Cs3Mo2Br9 in P63/mmc | r²SCAN+U+rVV10 | C11 30.7 GPa | C12 10.6 GPa | C13 7.0 GPa | C33 28.0 GPa | C44 6.0 GPa